Li2MgZrSe2S2 [P2/m, #10] by r2SCAN -> electron effective mass m* 0.41 m₀